bare anatase TiO2(101) slab, ordered monolayer of C6H6O (R-OH → RO* + H*, R = phenyl, H* on a surface anion), 2.58 molecules per nm², 1 per cell by optB88-vdW on rev-vdW-DF2 geometries (remark: not checked against measurements) → monolayer formation energy per molecule from the uncoated substrate and the vapor (negative values favorable) -1.45 eV